DFT results

When Al2SnSi3O11 (P1) is calculated with r2SCAN+D3(BJ), the compression modulus is 58 GPa. When CoBiS (Pmn21) is calculated with PET-OMat-S (machine-learned potential), the compression modulus is 103 GPa. We ran PET-MAD-S 1.6 (machine-learned potential) on Fr2AsOCl5 (I4mm) and found that its compression modulus is 21 GPa. We ran MACE-MPA-0 (machine-learned potential) on ordered Cd0.5Hg0.25Zn0.25Se (I-4) and found that its compression modulus is 43 GPa. We ran PET-MAD-S 1.6 (machine-learned potential) on Ta3Nb5AlGaGe2 (P1) and found that its compression modulus is 169 GPa. We ran DFT-r2SCAN on hexagonal WSi2 (P6222) and found that its compression modulus is 238 GPa. In experiments on WSi2 (I4/mmm), the bulk modulus is 222 GPa. When HfSnS4 (I-4) is calculated with PET-MAD-S 1.6+D3(BJ) (machine-learned potential), the compression modulus is 16 GPa. When Al3NP2 (P-4m2) is calculated with PET-MAD-S 1.6 (machine-learned potential), the compression modulus is 109 GPa.